First-principles data

compound; symmetry; theory; result
ZrRhPtIn; F-43m; r²SCAN; "ε′(633 nm) 6.1; imaginary part of the relative permittivity at 633 nm 11"
NiAs-type CrSb; P63/mmc; r²SCAN; "ε2^inter(3 eV) 17; ε2^inter(5 eV) 9.6"
TiMn2B4; Immm; r²SCAN; "magnitude of CQ(Mn) 18.8 MHz; highest Mn NQR frequency 5.03 MHz"
MgPt2; I4_1/amd; r²SCAN; "L* 83; a* (CIELAB colour) 0.00; CIELAB b* (+ yellow, − blue) 5; CIE 1976 a,b chroma 5"
K4NaPu3O12; Im-3m; r²SCAN; "conduction-band density-of-states effective mass 1.4 m₀; CB effective density of states at 300 K 4.3e+19 per cm³; E(next same-spin CB) − E(lowest CB) 0.49 eV; separation between Ec↑ and Ec↓ 0.33 eV; hole effective mass mh* 5.4 m₀; effective hole mass for density of states calculations 3.7 m₀"
RbTlFe2Br8; P-1; r2SCAN+U+rVV10; "conduction-band density-of-states effective mass 9.1 m₀; CB effective density of states at 300 K 6.8e+20 per cm³; E(next same-spin CB) − E(lowest CB) 0.00 eV; hole effective mass mh* 4.0 m₀; effective hole mass for density of states calculations 5.3 m₀; valence band effective density of states Nv at 300 K 3e+20 per cm³"
Y2MgTiN; P4/mmm; r²SCAN; "electron occupation of the 4d subshell per yttrium atom 2.2; centre of gravity of the occupied Y 4d states with respect to the Fermi energy -1.51 eV; electron occupation of the 3d subshell per titanium atom 2.7; centre of gravity of the occupied Ti 3d states with respect to the Fermi energy -1.50 eV; electron occupation of the 2p subshell per nitrogen atom 4.2; centre of gravity of the occupied N 2p states with respect to the Fermi energy -4.05 eV"
Sr3CaRh; C222_1; r2SCAN+rVV10; "hyperbolic bandwidth 0.00 eV; average interband ε₂ between 800 and 2500 nm 29"